At the HSE06 level, orthorhombic N3Sc2Zr (space group Immm, no. 71) shows a computed band gap of 0.0 eV.
According to HSE06, CaVNiAs2 (space group I-4m2) has a computed band gap of 0.0 eV.
According to WC, cubic AsSr4 (space group Pm-3m, no. 221) (remark: doubtful: the average over energy may be far from the value at the Fermi level itself, and can even change the other way) has a density of states within about 0.2 eV of the Fermi level of 0.866 states/eV per atom.
According to GLLB-SC, monoclinic AsB3PSb (space group Cm, no. 8) (+0.8% uniaxial strain along [100]) has a computed band gap of 1.0 eV.